| Crystal | Space group | Functional | Density of states at the Fermi energy [per eV per atom] |
|---|---|---|---|
| monoclinic intermetallic Ba2Mg6In | C2/m | DFT (r2SCAN) | 0.53 |
| monoclinic intermetallic Ba8SrMg2 | C2/m | DFT (r2SCAN) | 1.03 |
| tetragonal lanthanum silver silicide La4Ag3Si | P4/mmm | DFT (r2SCAN) | 0.76 |
| Ta4InSiC2 | P-6m2 | DFT (r2SCAN) | 0.34 |